DFT results

[r2SCAN+SOC] LuCu4In (space group F-43m, cubic), +2.4% (001) biaxial strain: N(E) within ~0.2 eV of EF = 0.105 states/eV per atom, elastic strain energy = 10.16 meV per atom, mean in-plane stress (negative in compression) = 4.353 GPa
[r2SCAN+rVV10] CoAuCu (space group P3m1), +3% biaxial strain in the (11-20) plane: N(E) within ~0.2 eV of EF = 0.657 states/eV per atom, ⟨vF⟩ = 4.496 10⁵ m/s, DOS spin polarization near EF = -58.93 %, largest single-site spin moment (m_max) = 2.075 Bohr magnetons, elastic strain energy = 18.61 meV per atom, mean in-plane stress (negative in compression) = 7.113 GPa
[r2SCAN+SOC] Ta4CN3 (space group Pm): N(E) within ~0.2 eV of EF = 0.416 states/eV per atom
[r2SCAN] Sr2PdPtPb6 (space group Amm2, orthorhombic), lattice fixed to that of Sr2PdPtSn6: N(E) within ~0.2 eV of EF = 0.337 states/eV per atom
[r2SCAN] Sn3Ge2C (space group I-4m2, tetragonal), under uniaxial strain of +2% in the [001] direction: N(E) within ~0.2 eV of EF = 0.115 states/eV per atom, elastic strain energy = 2.452 meV per atom, uniaxial normal stress (compression negative) = 1.623 GPa
[TPSS] TiWVC3 (space group P3m1): N(E) within ~0.2 eV of EF = 0.479 states/eV per atom
[HSE06] YAu4CuGa2 (space group P4/mmm, tetragonal): N(E) within ~0.2 eV of EF = 0.334 states/eV per atom
[BEEF-vdW] B3N2As (space group P3m1), on the lattice of B3N2P: N(E) within ~0.2 eV of EF = 0.086 states/eV per atom
[r2SCAN+rVV10] TiCu2Ge (space group P4/mmm): N(E) within ~0.2 eV of EF = 0.564 states/eV per atom, ⟨vF⟩ = 3.710 10⁵ m/s
[PBEsol] TaMo5 (space group Cmmm, orthorhombic), -1% (001) biaxial strain: N(E) within ~0.2 eV of EF = 0.500 states/eV per atom, elastic strain energy = 4.359 meV per atom, mean in-plane stress (negative in compression) = -4.727 GPa
[r2SCAN] Ag4AuSn (space group C2), -1.2% uniaxial strain along [001]: N(E) within ~0.2 eV of EF = 0.264 states/eV per atom, elastic strain energy = 0.747 meV per atom, uniaxial normal stress (compression negative) = -0.803 GPa
[LDA] SrLaN4 (space group C2, monoclinic): N(E) within ~0.2 eV of EF = 0.513 states/eV per atom
[optB86b-vdW] V3Ir5 (space group Amm2): N(E) within ~0.2 eV of EF = 0.819 states/eV per atom
[PBEsol] Ti2Mo2Rh (space group I4/mmm, tetragonal): N(E) within ~0.2 eV of EF = 0.471 states/eV per atom, Voigt–Reuss–Hill shear modulus = 97.68 GPa, aggregate Young's modulus Y (VRH) = 255.0 GPa, elastic constant C11 = 367.2 GPa, elastic constant C12 = 157.6 GPa, elastic constant C13 = 135.9 GPa
[r2SCAN] TiNbAl (space group Imm2, orthorhombic): N(E) within ~0.2 eV of EF = 0.922 states/eV per atom, ⟨vF⟩ = 3.107 10⁵ m/s, direction-averaged Drude plasma frequency = 4.212 eV, direction-averaged ρλ = 10.32 10⁻¹⁶ Ω m²
[PBEsol] Hf3In (space group Pm-3n, cubic), lattice fixed to that of Ta3In: N(E) within ~0.2 eV of EF = 0.848 states/eV per atom
[PBEsol+SOC] TiV2Cr (space group P4/mmm, tetragonal): N(E) within ~0.2 eV of EF = 1.596 states/eV per atom
[N12] Ag2Ru5 (space group I4/mmm): N(E) within ~0.2 eV of EF = 1.090 states/eV per atom
[LDA] WTaAl2 (space group Cmmm, orthorhombic): N(E) within ~0.2 eV of EF = 0.594 states/eV per atom, ⟨vF⟩ = 5.429 10⁵ m/s
[PBEsol] MgHf3As4 (space group Pm-3m, cubic): N(E) within ~0.2 eV of EF = 0.309 states/eV per atom, Voigt–Reuss–Hill shear modulus = 67.53 GPa, aggregate Young's modulus Y (VRH) = 169.9 GPa, elastic constant C11 = 283.9 GPa, elastic constant C12 = 33.45 GPa, elastic constant C44 = 43.51 GPa
[HSE06] NbTa2Mo (space group Fm-3m, cubic), lattice fixed to that of NbW2Mo: N(E) within ~0.2 eV of EF = 0.869 states/eV per atom, ⟨vF⟩ = 7.331 10⁵ m/s
[r2SCAN] TaAuPtPd (space group I-4m2): N(E) within ~0.2 eV of EF = 0.754 states/eV per atom, ⟨vF⟩ = 2.807 10⁵ m/s, direction-averaged Drude plasma frequency = 3.781 eV, ab-plane unscreened plasma frequency = 4.247 eV, c-axis unscreened plasma energy = 2.609 eV, direction-averaged ρλ = 13.74 10⁻¹⁶ Ω m²
[rVV10] NbPt2Se4Te2 (space group C2/m), on the lattice of VPt2Se4Te2: N(E) within ~0.2 eV of EF = 0.818 states/eV per atom
[SCAN] CaLaAuCu (space group F-43m, cubic): N(E) within ~0.2 eV of EF = 0.656 states/eV per atom, ⟨vF⟩ = 5.067 10⁵ m/s
[HSE06] Sn2ZnN (space group P63/mmc), on the lattice of Ti2ZnN: N(E) within ~0.2 eV of EF = 0.261 states/eV per atom
[PBEsol] Sb2AlNAs2 (space group P3m1, trigonal): N(E) within ~0.2 eV of EF = 0.316 states/eV per atom
[HSE03] HfAu4Si (space group Cmmm, orthorhombic): N(E) within ~0.2 eV of EF = 0.159 states/eV per atom
[SCAN] NiSn4 (space group I4/mmm), -1.2% biaxial strain in the (001) plane: N(E) within ~0.2 eV of EF = 0.437 states/eV per atom
[r2SCAN+rVV10] D022 vanadium trialuminide: N(E) within ~0.2 eV of EF = 0.208 states/eV per atom, ⟨vF⟩ = 2.060 10⁵ m/s
[optB88-vdW] Y2MoNbSi2 (space group P-4m2, tetragonal): N(E) within ~0.2 eV of EF = 0.702 states/eV per atom, largest single-site spin moment (m_max) = 0.083 Bohr magnetons
[PBEsol] ordered Hf0.5Zr1.5CN (space group Pmmm, orthorhombic): N(E) within ~0.2 eV of EF = 0.244 states/eV per atom, Voigt–Reuss–Hill shear modulus = 188.8 GPa, aggregate Young's modulus Y (VRH) = 455.1 GPa, Poisson's ratio (Voigt–Reuss–Hill average) = 0.205, isotropic aggregate VP = 7.687 km s⁻¹, polycrystalline transverse sound velocity = 4.680 km s⁻¹
[r2SCAN] SrPtZnAl2 (space group I4mm): N(E) within ~0.2 eV of EF = 0.497 states/eV per atom, direction-averaged Drude plasma frequency = 5.555 eV, ab-plane unscreened plasma frequency = 6.008 eV, c-axis unscreened plasma energy = 4.513 eV, direction-averaged ρλ = 11.47 10⁻¹⁶ Ω m², basal-plane ρλ = 9.733 10⁻¹⁶ Ω m²